At the the Bethe-Salpeter equation for an X-ray absorption spectrum (on r2SCAN's bands) level, Ga(NH3)2F3 in C2/m shows a BSE absorption cross-section at the first N K-edge peak of 4.054 Mb.